DFT results

zinc-blende SiGe in F$\bar{4}$3m, no. 216; GGA-PBEsol; volume per atom: 21.2 Å³/atom